First-principles data

[PBEsol] zinc monoxide (ZnO) (F-43m), under uniaxial strain of +2.4% in the [110] direction, other dimensions fixed: mean nearest-neighbour (NN) spacing = 1.985 Å, min. Zn–1NN distance = 1.985 Å, longest center-to-vertex distance in the Zn coordination polyhedron = 1.988 Å